Q: What does HSE give for a Re substitutional on Al (ReAl) in wurtzite AlN (in its lowest form at each charge) (remark: not checked against measurements)?
A: The lowest principal value of the elastic dipole (positive if it expands the crystal) (charge 0) is 0.4 eV, the middle principal value of the elastic dipole (positive if it expands the crystal) (charge 0) is 8.3 eV and the highest principal value of the elastic dipole (positive if it expands the crystal) (charge 0) is 8.3 eV.

Task: estimate the optB88-vdW//rev-vdW-DF2 result for surface-bound Si3H8 on silicon-terminated NbSi2(10-12) (remark: the same calculation in rev-vdW-DF2 missed its lab check on binding energies; some starts fell apart, so it may be short-lived).
Answer: harmonic free energy of adsorption at 10 Pa (200 °C) 0.28 eV, harmonic free energy of adsorption at 10 Pa (300 °C) 0.59 eV and harmonic free energy of adsorption at 10 Pa (400 °C) 0.89 eV

Task: estimate the PBEsol on rescaled r2SCAN geometries result for a self-supporting film (orientation (111), thickness 0.94 nm) of Al3Sc in Pm-3m, #221 (4 atomic layers, 300 K, current along [1-21]) (remark: not checked against measurements).
Answer: ballistic conductance per width (Fermi level shifted by -0.2 eV) 4.79 G₀/nm, ballistic conductance per width (Fermi level shifted by -0.1 eV) 5.55 G₀/nm, ballistic conductance per width (Fermi level shifted by +0.1 eV) 5.36 G₀/nm and ballistic conductance per width (Fermi level shifted by +0.2 eV) 4.72 G₀/nm

Q: What does B2GP-PLYP-D3(BJ)//ωB97X-D3(BJ) give for the gas-phase dissociative ionization e⁻ + ZrCl4(NHMe2) → ZrCl4 + HNMe2⁺ + 2 e⁻ (remark: not checked against measurements)?
A: The thermochemical threshold energy at 0 K is 9.34 eV.

Task: estimate the PBE0-D3(BJ) result for the gas-phase reaction [Sn(NEtMe)2]2 → 2 Sn(NEtMe)2 (remark: not checked against measurements).
Answer: dissociation enthalpy at 298 K 122.0 kJ/mol and reaction entropy at 298 K and 1 bar 208 J/(mol K)

Q: What does HSE06 on r2SCAN+rVV10 geometries give for Hf0.5Zr0.5O2:Y (Pca2₁, 6.25% cation-site substitution, 1.56% of O sites vacant for charge balance) ((001) film at -3% biaxial strain, one quasi-random Hf15Zr15Y2O63 cell, uniform polarization reversal with the polar and spacer layers swapping roles)?
A: The computed band gap (at the transition state) is 5.14 eV.

Task: estimate the optB86b-vdW result for a parallel bilayer of BN in Ab Ab stacking (at -4% biaxial strain, sites lettered from the bottom, anions in capitals) (remark: not checked against measurements; sensitive to the choice of valence shells).
Answer: energy relative to Ab Bc stacking 23.69 meV per unit cell and interlayer spacing between the facing atomic planes 3.504 Å

Task: estimate the dielectric-dependent range-separated hybrid r2SCAN result for Mo on S's site beside a vacancy of S across the layer in free-standing monolayer 2H-MoS2 (remark: such values missed their lab check).
Answer: transition level above valence band (+1/0) 0.85 eV, transition level below conduction band (+1/0) 1.91 eV, transition level relative to the vacuum level (+1/0) -5.81 eV, transition level above valence band (0/-1) 2.14 eV, transition level below conduction band (0/-1) 0.61 eV and transition level relative to the vacuum level (0/-1) -4.52 eV

Task: estimate the HSE result for interstitial H near the interface of amorphous Al2O3 on amorphous InGaZnO4 (1.7 Å into the amorphous InGaZnO4 from interface 1, bonded to 1 O at charge +1, bonded to 1 Ga + 1 In at charge -1, Fermi level at the VBM of amorphous InGaZnO4, against H2 molecules) (remark: one site in one model; not checked against measurements).
Answer: formation energy (charge +1) -3.22 eV

Q: What does transition-state theory on rev-vdW-DF2//r2SCAN+rVV10 give for the reaction O-H* + GeCl4 → O-GeCl3* + HCl on amorphous SiO2 film surface with an areal OH density of 4.1/nm² (1.45 nm² cell, gas at 10 Pa) (remark: this method missed its lab check on sticking probabilities; a higher saddle may lie on the way; one patch of a glass that a learned potential made; the slab has a lower form)?
A: The log10 of the reverse rate constant in s⁻¹ (250 °C) is 6.1 and the log10 of the reaction probability per collision (250 °C) is -9.0.

Q: What does LAK on r2SCAN geometries give for a Ga atom (bonded to 5 O; 3.48 Å from the defect) at an O vacancy holding one H (charge +1; as H on metal; the missing O was bonded to 1 In, 2 Ga and 1 Zn; nearest metals Ga at 1.9 Å, Zn at 2.1 Å, In at 2.3 Å, Ga at 2.5 Å and Ga at 2.9 Å) in InGaZnO4 in the amorphous phase (remark: such values missed their lab check; a learned potential made the glass)?
A: The quadrupole coupling C_Q of ⁷¹Ga is -13.3 MHz.

Task: estimate the HSE result for V_O in TiN(111)/o-Hf0.5Zr0.5O2/TiN(111) with 5.6 excess O/nm² (6.2 Å from the electrode's outer plane at interface 2, in the orthorhombic Hf0.5Zr0.5O2, at a site bonded to 2 Hf + 1 Zr, 6.3×10¹³ per cm²) (remark: one site in one model; includes a false magnetism of the electrode; not checked against measurements).
Answer: formation energy at the electrode's Fermi level (against O2 molecules) 6.37 eV, scavenging energy to move this site's O into the electrode (negative if favourable) (between the electrode's inner atoms) 7.46 eV, scavenging energy to move this site's O into the electrode (negative if favourable) (in a vacancy of N that the electrode already has) 1.93 eV and energy to move this site's O to the nearer interface (negative if favourable) 2.53 eV

Q: What does B3LYP-D4/C-PCM give for the aqueous cleavage of the Si-O bond of SiH(OSiH3)2-OSiH3 (a cluster model of hydrogen silsesquioxane) by acid hydrolysis with H3O⁺ (3 further explicit waters, etchant at 1 mol/L, associative path) (remark: this method missed its lab check; probably too high, as the hydronium must stay beside the bond)?
A: The Gibbs energy rise at 25 °C (between the two points that set ωB97M-V's barrier) is 95.6 kJ/mol.

Task: estimate the rev-vdW-DF2//r2SCAN+rVV10 result for the reaction H* + H* → H2(g) (recombinative desorption) at neighbouring atoms of two dimers in one row (Ge-H and Ge-H) on H-covered Si0.75Ge0.25(001)-2×1, strained to the lattice of Si (−1.0%) (2.36 nm² cell) (remark: not checked against measurements; its electronic state is in doubt; one random arrangement of the alloy).
Answer: reaction energy (to the adsorbed products, before desorption) 1.41 eV and desorption energy of the gaseous product 0.13 eV

Q: What does PBE0-D3(BJ)//ωB97X-D3(BJ) give for the dissociative (e,2e) ionization of gas-phase Ni(CO)(PF3) to PF3⁺ and neutral Ni(CO) (remark: not checked against measurements)?
A: The thermochemical threshold energy at 0 K is 12.84 eV.

Task: estimate the r²SCAN result for a Zn atom (bonded to 3 O; to 4 O without the defect; 1.81 Å from the defect) at an O vacancy holding one H (charge -1; as H on metal; the missing O was bonded to 1 Ga and 2 Zn; nearest metals Ga at 1.5 Å, Zn at 1.7 Å, Zn at 1.8 Å, Zn at 2.7 Å and Ga at 3.3 Å) in amorphous indium gallium zinc oxide with an atomic ratio of In:Ga:Zn = 1:3:6 (remark: such values missed their lab check; a learned potential made the glass; metals trap two of the electrons, and in HSE06 such forms are almost never as stable as charge +1).
Answer: quadrupole coupling C_Q of ⁶⁷Zn -33.8 MHz and field-gradient asymmetry η 0.77

Q: What does r2SCAN+rVV10 give for a rutile cell of 8 TiO2 formula units with 2 Ti replaced with Pb and 2 O atoms removed (lowest arrangement found, stress-free, space group Cm, the ideal rutile cell's axes a ≤ b) (remark: not checked against measurements; the rutile cell is probably only metastable; the rutile cell is partly reconstructed; undoped rutile TiO2 comes out much too soft; includes local shifts around the defects)?
A: The mean polar displacement of Ti along a is 0.018 Å, the mean polar displacement of Ti along b is 0.018 Å and the mean polar displacement of Ti along c is 0.096 Å.

Task: estimate the r2SCAN+rVV10 result for the removal of one surface atom as WF6(g) on F-covered W(110) at a coverage of 28.3 F atoms/nm², starting from the clean surface (0.85 nm² cell) (remark: not checked against measurements; a rebuilt layer, which a real surface needn't reach; an upper bound).
Answer: removal energy (at the easiest site found, with any ligands taken from the surface) 0.48 eV

Q: What does HSE give for the Fe-vacancy pair (FeGa–VGa) in hexagonal GaN (charge -2, spin 3, about C1 symmetry, nucleus: Ga with 4 N at 1.86 to 1.98 Å, 3.13 Å from the atom with the most spin, mean of 2 alike) (remark: the isotropic part lacks core polarization)?
A: The isotropic ⁶⁹Ga hyperfine coupling a is 12.9 MHz and the axial ⁶⁹Ga hyperfine coupling b (A∥ = a + 2b) is 1.42 MHz.

Task: estimate the r2SCAN+rVV10 result for a free-standing α-Ga2O3(01-12) slab (corundum, R-3c) with 7 cation layers (indexed on a 5.0 × 5.0 × 13.4 Å cell, bare) (remark: the same calculation in HSE06 missed its lab check; the k-mesh can miss a band edge).
Answer: ionisation energy (from the bulk band edge, face with the higher vacuum level) 8.64 eV and ionisation energy (from the bulk band edge, face with the lower vacuum level) 7.32 eV

Task: estimate the DD-PBE0 on HSE06 geometries result for a La substitutional on Al (LaAl) in corundum (Al2O3) (charge +1, spin 1/2, about C1 symmetry, nucleus: O with 4 Al at 1.86 to 1.98 Å, 2.59 Å from the atom with the most spin).
Answer: isotropic ¹⁷O hyperfine coupling a -3.25 MHz, axial ¹⁷O hyperfine coupling b (A∥ = a + 2b) -3.95 MHz, quadrupole coupling eQVzz/h of ¹⁷O 2.24 MHz and net spin on the atom (in its Voronoi cell) 0.020 electrons

Q: What does harmonic transition-state theory on rev-vdW-DF2 give for the breakup of an adsorbed N2 molecule into 2 surface-bound nitrogen atoms on the Si-terminated (011) face of IrSi (unit cell edges b < a < c) (remark: this method missed its lab check on barriers; a much lower path may exist)?
A: The log10 of the forward rate constant in s⁻¹ (200 °C) is -22.0, the log10 of the forward rate constant in s⁻¹ (300 °C) is -16.5, the log10 of the forward rate constant in s⁻¹ (400 °C) is -12.7, the log10 of the backward rate constant in s⁻¹ (300 °C, per site at unit coverages) is 0.7 and the log10 of the reaction probability per collision from the gas (300 °C) is -28.8.

Q: What does GGA-PBEsol give for the surface step with line direction [1-10] on the (110) plane of Cu in Fm-3m, #225 (unreconstructed, one layer high, from the vicinal (3 3 -1) surface with terraces 5.3 Å wide) (remark: such dipoles came out smaller than the few measured ones)?
A: The step dipole moment per period (positive if it lowers the work function) is -0.031 D.

Task: estimate the optB88-vdW//rev-vdW-DF2 result for cyclo[CCCH2CH2CCHCH2CH]* → cyclo[CCCH2CH2CCCH2CH]* + H* on Ru(0001) (remark: not checked against measurements).
Answer: reaction energy (each species adsorbed separately) -0.32 eV